compound & space group & functional & K0 [GPa] \\
\hline
Ba2SrSnO & #123 & PET-OMAD-S (machine-learned potential) & 42 \\